Simulation summary

an As dangling bond (backed by one Al, one Ga and one In) with O in place of the As near the interface of Al2O3 on As-terminated In0.5Ga0.5As(001) (0.8 Å into the In0.5Ga0.5As from interface 2, the lower As-terminated (001) face of In0.5Ga0.5As against Al2O3) was studied in DFT-HSE06 (remark: one site in one model; this method missed its lab check), where its thermodynamic charge-state transition energy (0/-2) from the valence band top of In0.5Ga0.5As equals 0.31 eV.